First-principles data

Within GGA-PBEsol, Sn2C in I-4m2 is found to have a V/N of 21.5 Å³ per atom.